DFT results

With r2SCAN, we obtain for the (001) surface of Ni5SnAs2 in Immm (5.6 Å film) a mean NN distance of 2.400 Å, a slab thickness d between the centres of the outermost atoms of 4.654 Å and a shortest interatomic distance of 2.327 Å.

Calculations on the (100) surface of ScNiP in Pnma (9.4 Å film) with r2SCAN yield a mean NN distance of 2.362 Å, a slab thickness d between the centres of the outermost atoms of 8.919 Å and a shortest interatomic distance of 2.181 Å.